## Na2EuP4O12 (P4/nbm)
r2SCAN results
spontaneous magnetization: 0.34 T

## Ac6NpO12 (No. 148)
r²SCAN+U results
spontaneous magnetization: 0.034 T